r2SCAN+rVV10 run on OH-terminated α-Al2O3(0001) with terminal and bridging OH densities of 5.1 and 5.1 nm⁻², respectively, N atom (in NH4, which has no bond to the surface; bonded to 4 H; donating 5 H bonds to O) of reacted NH3 (turned into NH4 (with H from the slab, with no bond to the surface)), coverage 0.73 per nm² (remark: other products may be lower) finished: shortest N–H bond length = 1.03 Å, longest N-H bond distance = 1.04 Å, shortest H···acceptor distance for H-bonds donated to O = 1.76 Å, height above the topmost non-hydrogen atom of the adsorbate-free surface = 0.3 Å
r2SCAN+rVV10 run on amorphous Si2N2O terminated with 1.7 NH2, 3.4 OH and 3.4 NH per nm², surface N atom (bonded to 3 H and Si; donating an H bond to F, donating an H bond to N; 0.5 Å below the adsorbate-free surface's top heavy atom) beside intact adsorbed WF6, coverage 0.85 per nm² (remark: one small patch, and a learned potential made the glass; the surface is metastable, as it has a lower form; a bond of the surface opens) finished: shortest N–H bond length = 1.02 Å, longest N-H bond distance = 1.05 Å, bond length d(N-Si) = 1.81 Å, H···acceptor distance of the hydrogen bond donated to F = 1.57 Å, H···acceptor distance of the hydrogen bond donated to N = 2.14 Å